First-principles data

| crystal | system | functional | remark | energy of the segregated solute minus that of the solute on a substitutional site in bulk TiN [eV] |
|---|---|---|---|---|
| Si substituting for Ti at the Σ5 (210)[001] symmetric tilt grain boundary in rock-salt TiN | substituting for Ti 1.0 Å from the boundary plane, one solute atom per 0.80 nm² | DFT-r2SCAN | not checked against measurements | -0.57 |